formula  space group  system  method  result  measured
ZrIrIn5  P4/mmm  Y substituting for Zr, 1 in 4  r2SCAN meta-GGA  lattice parameter a 4.589 angstrom; lattice constant c 7.341 angstrom; average nearest-neighbor distance at the 14-coordinate dopant site 3.273 angstrom; lattice volume change on a per-atom basis 1.180 %  -
Sn3Ge4Si3  Imm2  B substituting for Sn (site 2 of 3), 1 in 9  r2SCAN meta-GGA  lattice parameter a 4.086 angstrom; b-axis lattice constant 4.071 angstrom; lattice constant c 29.03 angstrom; average nearest-neighbor distance at the 4-coordinate dopant site 2.107 angstrom; lattice volume change on a per-atom basis -4.941 %  -
PuBr3  P63/m  -  DFT (PBEsol)  lattice parameter a 7.792 angstrom; lattice constant c 4.270 angstrom; crystal density 7.156 g/cm3; average distance from each atom to its closest neighbor 2.974 angstrom; average distance between Pu and its 9 nearest neighbours 3.009 angstrom  PuBr3 (PuBr3 type, Cmcm): density 6.69 g/cm³
AlZr₂Sc  P4/mmm, no. 123  -  r2SCAN meta-GGA  lattice parameter a 4.377 angstrom; lattice constant c 4.381 angstrom  -
Ta₂NaRbO₆  P4/mmm, no. 123  -  r2SCAN meta-GGA  lattice parameter a 3.994 angstrom; lattice constant c 7.980 angstrom  -
fcc Ir  Fm3̄m, no. 225  Zr at a substitutional site, 1/27 substitution  r2SCAN meta-GGA  lattice parameter a 3.861 angstrom; average nearest-neighbor distance at the 12-coordinate dopant site 2.730 angstrom; lattice volume change on a per-atom basis 1.349 %  -
SnLa₂Se₅  -  (100) slab, roughly 12 angstroms thick, using the ordered phase's crystallographic axes  DFT (PBEsol)  lattice parameter a 4.201 angstrom; b-axis lattice constant 11.69 angstrom; average distance from each atom to its closest neighbor 2.806 angstrom; thickness t measured between outermost atomic centres 11.17 angstrom  -
V  Im3̄m, no. 229  Pt at a substitutional site, 12.5% Pt-doped  r2SCAN meta-GGA  lattice parameter a 2.988 angstrom; average nearest-neighbor distance at the 8-coordinate dopant site 2.588 angstrom; lattice volume change on a per-atom basis 0.504 %  -